SnInAgTeSe3 in #1 | SCAN (remark: doubtful: it includes the strain energy of another functional's geometry) | energy of mixing from AgInSnTe4 and AgInSnSe4 in the I-4 structure: 4.790 meV/atom